DFT results

Compound  Space group  System  Method  Remark  Result
InAu2Cu2Sb  Imm2  -  LDA  doubtful: it includes the strain energy of another functional's geometry  formation energy 0.1 eV per atom
ZnRh2Mg2  P4/mbm  neutral Mg self-interstitial, 40-atom cell, from the pure elements  r2SCAN+SOC  doubtful: it includes the strain energy of another functional's geometry  formation energy -0.2 eV
Ni3PdCo4  C2/m  -  r2SCAN  -  density of states within about 0.4 eV of the Fermi level 0.955 states/eV per atom; spin polarisation near the Fermi level -71.66 %; largest spin moment on one atom 2.028 μB
K2SCl6  C2/m  -  HSE06  -  calculated band gap 2.9 eV